DFT results

[optB88-vdW//rev-vdW-DF2] reaction Mo(N(CH3)2)4* → Mo(CH3NCH2)(N(CH3)2)3* + H* on Mo(110) precovered with 9.1 NH per nm², periodic surface cell of 1.75 square nanometres (remark: the same calculation in rev-vdW-DF2 missed its lab check on clean surfaces' barriers; the layer rearranges into a higher form than its reference, and a lower one may exist): activation barrier from the adsorbed reactant = 0.56 eV, energy of the transition state relative to the gas-phase reactant = -0.72 eV, energy of the transition state less that on the clean surface, both relative to the gas = 2.81 eV
[r2SCAN+rVV10] BeO (wurtzite), Mg content 50% of cation sites, fully relaxed Be24Mg24O48 supercell, one special quasi-random structure (remark: not checked against measurements): lattice constant a = 3.042 Å, lattice constant c = 4.530 Å
[RPBE + transition-state theory with r2SCAN vibrations] Ru2Si in Pnma, stoichiometric crystal (remark: the same calculation in r2SCAN missed its lab check on diffusion in compounds; a lower path may exist): Arrhenius activation energy at 300 °C of the net-transport (not tracer) diffusivity of whole formula units (along a) = 3.56 eV, log10 of the net-transport (not tracer) diffusivity of whole formula units in cm²/s at 100 °C (along a) = -47.7, log10 of the net-transport (not tracer) diffusivity of whole formula units in cm²/s at 300 °C (along a) = -31.1, log10 of the net-transport (not tracer) diffusivity of whole formula units in cm²/s at 400 °C (along a) = -26.4
[transition-state theory on HSE06-D3(BJ)//r2SCAN+rVV10 with a ωB97M-V cluster correction] otherwise H-covered Si(110), reaction SiCl3* + H* → SiCl2* + HCl(g) (elimination from an adsorbed fragment; the group's Cl leaves with the other site's H, and its Si atom bonds to that site) at two bonded surface atoms (Ge-SiCl3 and Ge-H), 1.25 nm² cell (remark: not checked against measurements; the saddle may be that of another motion): log10 of the rate constant of crossing the barrier in s⁻¹ (400 °C) = -6.6, log10 of the rate constant of crossing the barrier in s⁻¹ (600 °C) = -1.8, log10 of the rate constant of crossing the barrier in s⁻¹ (800 °C) = 1.3, log10 of the rate constant of crossing the barrier in s⁻¹ (1000 °C) = 3.3
[DFT (r2SCAN)] β-silicon nitride in P6_3/m, no. 176, silicon-on-nitrogen antisite, charge -1, C1 but nearly Cs symmetry, atom: the defect's Si, with 3 Si as neighbours: single-atom (Einstein) wavenumber (stiffest axis, with all other atoms held) = 550 cm-1, single-atom (Einstein) wavenumber (middle axis, with all other atoms held) = 434 cm-1, single-atom (Einstein) wavenumber (softest axis, with all other atoms held) = 349 cm-1
[harmonic transition-state theory on r2SCAN+rVV10//rev-vdW-DF2] conversion of surface-bound cyclo[C(CH3)(SiCl2)CHCHCHCH] to surface-bound cyclo[C(CH3)(SiCl)CHCHCHCH] and one chlorine adatom on the scandium/silicon-terminated (010) face of ScSi (cell edges c < a < b) (remark: the same calculation in rev-vdW-DF2 missed its lab check on barriers; the program warned about an electronic state; a lower minimum than the products' lies just after the saddle): log10 of the backward rate constant in s⁻¹ (300 °C, per site at unit coverages) = 11.5
[B2GP-PLYP-D3(BJ)//ωB97X-D3(BJ)] gaseous CH2I2, name: diiodomethane (remark: not checked against measurements): adiabatic ionization energy (the cation is rearranged) = 9.01 eV, vertical electron affinity = 0.17 eV, adiabatic electron affinity (the anion is in loosely held pieces) = 1.09 eV
[DFT (r2SCAN)] ruthenium (Ru) in Fm-3m, no. 225, under uniaxial tension along [100], all other stress components relaxed (remark: past the first instability in r2SCAN): stiffness of the softest long-wavelength acoustic wave (at 7.5% tensile strain) = 123.0 GPa, stiffness of the softest long-wavelength acoustic wave (at 12.5% tensile strain) = 114.0 GPa, stiffness of the softest long-wavelength acoustic wave (at 20% tensile strain) = 41.7 GPa
[DFT (r2SCAN)] nickel monoaluminide (NiAl) in Pm-3m, no. 221, unsupported (110) film with a thickness of 3.04 nm, made, 15 layers of atoms, upper face decorated with ordered oxygen adatoms at an areal density of 8.6 nm⁻²: density of states at the Fermi level (per atom of the conductor) = 0.407 states/(eV atom)
[DFT (PBEsol)] Cu self-adatom on Cu(100) with 25 at.% Mo in the outermost layer (remark: not checked against measurements; the added element's arrangement is assumed): hopping diffusion barrier in the easiest direction = 0.559 eV, barrier for exchange with a surface atom = 0.833 eV
[spin-polarized r2SCAN+rVV10 on geometries relaxed without spin] a shorted capacitor of tetragonal (P4mm) KNbO3 (001) between Al(001) electrodes, 16 cation planes thick, ending in NbO2 below and KO above, fcc Al strained to fit the film, abrupt single-domain model, at the bottom electrode (remark: the same calculation in r2SCAN+rVV10 missed its lab check; an electrode reconstructed; sensitive to the k-mesh; carriers spilled into the film in r2SCAN+rVV10, so barriers and fields reflect a pinned band edge, not the interface; includes any change in the interface's bonding): change in the electron barrier on polarization switching (pointing away from the electrode minus toward it) = 0.03 eV
[harmonic transition-state theory on optB88-vdW//rev-vdW-DF2] Ta(CH2)* → Ta* + CH2* step on silicon-terminated TaSi2(10-12) (remark: the same calculation in rev-vdW-DF2 missed its lab check on barriers; the surface itself rearranges; the barrier may be too low, as DFT didn't follow the whole path): log10 of the backward rate constant in s⁻¹ (300 °C, per site at unit coverages) = 6.9
[HSE06-D3//r2SCAN+rVV10] GeH4 adsorbed on AlN(0001) with NH2 on 3/4 of the top Al atoms and NH3 on the remaining 1/4, molecularly adsorbed at 1.00 per nm² (remark: not checked against measurements; the slab has an unscreened polarization field): adsorption energy (negative if bound) = -0.27 eV
[harmonic transition-state theory on rev-vdW-DF2] the reaction C2H4* → CH2CH* + H* on Si-terminated Mo5Si3(110) (remark: this method missed its lab check on barriers): log10 of the forward rate constant in s⁻¹ (200 °C) = 5.4, log10 of the forward rate constant in s⁻¹ (300 °C) = 6.7, log10 of the forward rate constant in s⁻¹ (400 °C) = 7.5, log10 of the backward rate constant in s⁻¹ (300 °C, per site at unit coverages) = 7.5, log10 of the reaction probability per collision from the gas (300 °C) = 0.0
[r2SCAN on r2SCAN+rVV10 geometries] hydroxyl-terminated wurtzite ZnO(0001) with bridging OH at a surface density of 5.6 nm⁻², surface Zn atom (bonded to 4 O; 1.3 Å below the adsorbate-free surface's top heavy atom; one of 2 alike) beside reacted EtOH (split into C2H5O (on Zn) and H (on O)), surface coverage 0.92 nm⁻² (remark: the slab has an unscreened polarization field; other products may be lower): Bader charge of Zn (ground state) = 1.29 e, Bader charge of Zn (with the core hole, counting its charge) = 1.86 e
[PBEsol on HSE06 geometries] α-quartz silica, boron on the silicon site neighboring fluorine on the oxygen site, charge -1, spin 1/2, about C1 symmetry, nucleus: O with 2 Si at 1.60 to 1.65 Å, 1.65 Å from the atom with the most spin, the lower in isotropic coupling's size of 2 such (remark: this charge is never the stable one): isotropic ¹⁷O hyperfine coupling a = -55.2 MHz, axial ¹⁷O hyperfine coupling b (A∥ = a + 2b) = -6.07 MHz, quadrupole coupling eQVzz/h of ¹⁷O = -5.35 MHz, net spin on the atom (in its Voronoi cell) = 0.042 electrons
[TASK on r2SCAN geometries] InAs (F-43m) with Sn on 1.56% of the In sites (2.8×10²⁰ cm⁻³), periodic array of neutral dopants, at the undoped r2SCAN+rVV10 lattice, no spin-orbit coupling (remark: the same calculation in HSE06 missed its lab check; the sampled k-points may miss some valleys): rise of the absorption edge (undoped host with as many electrons in jellium) = 1.221 eV, optical effective mass (undoped host with as many electrons in jellium) = 0.255 m_e, unscreened plasma energy (undoped host with as many electrons in jellium) = 1.23 eV
[DD-PBE0] low-density amorphous InGaZnO4 (5.24 g/cm³) with one O atom replaced by F, O site, pre-defect bonds 1.86/1.89 Å to Zn and 2.05 Å to In, E_F = E_C, vs. ½F2 and ½O2 (remark: a learned potential made the glass; not checked against measurements; one site in one model; includes a lasting rearrangement of the glass): formation energy (charge -1) = -0.07 eV
[r2SCAN on r2SCAN+rVV10 geometries] hydroxylated alpha-phase Al2O3 (0001) with 15.3 × 10¹⁴ bridging OH groups per cm², Ta atom (bonded to 5 Cl, and to O of the surface) of intact adsorbed TaCl5, surface coverage 0.73 nm⁻² (remark: a bond of the surface opens): Bader charge of Ta (ground state) = 2.63 e
[r2SCAN+rVV10] freestanding (100)-oriented rutile SnO2 (P42/mnm) film 6 cation layers thick, (2×1) surface cell, 2 × (O → NH) substitution per face per 30 Å² (remark: not checked against measurements; sensitive to the arrangement of H; the k-mesh can miss a band edge): ionisation energy (face with the higher vacuum level) = 6.84 eV, ionisation energy (face with the lower vacuum level) = 5.79 eV, electron affinity (face with the higher vacuum level) = 5.08 eV, electron affinity (face with the lower vacuum level) = 4.04 eV, computed band gap (counting any surface states) = 1.75 eV
[r2SCAN-D4//ωB97X-D3(BJ)] gas-phase dissociation MoO2MeCl → MoO2Me + Cl (remark: not checked against measurements): bond dissociation energy at 0 K = 4.64 eV
[r2SCAN with spin–orbit coupling + Boltzmann transport with a constant mean free path] B3NiW3 in Cmcm, no. 63, r2SCAN-relaxed structure, a < b < c (remark: the same calculation in r2SCAN missed its lab check): ordinary weak-field Hall coefficient at 295 K (negative if electron-like) (field along a) = -3.98 ×10⁻¹⁰ m³/C, ordinary weak-field Hall coefficient at 295 K (negative if electron-like) (field along b) = -0.216 ×10⁻¹⁰ m³/C, ordinary weak-field Hall coefficient at 295 K (negative if electron-like) (field along c) = -3.43 ×10⁻¹⁰ m³/C, ordinary weak-field Hall coefficient at 295 K (negative if electron-like) (averaged over directions) = -2.54 ×10⁻¹⁰ m³/C
[B2GP-PLYP-D3(BJ)//ωB97X-D3(BJ)] gas-phase dissociation B(OMe)2 → B(OMe) + OCH3 (remark: not checked against measurements): bond dissociation energy at 0 K = 3.68 eV
[hybrid DFT (HSE06)] wurtzite gallium nitride, germanium on the gallium site neighboring a missing gallium atom, charge +1, spin 3/2, about C1 symmetry, nucleus: Ge with 4 N at 1.81 to 1.90 Å, part of the defect, 5.13 Å from the atom with the most spin (remark: the ground state is unsure; the isotropic part lacks core polarization): isotropic ⁷³Ge hyperfine coupling a = 0.83 MHz, axial ⁷³Ge hyperfine coupling b (A∥ = a + 2b) = -0.01 MHz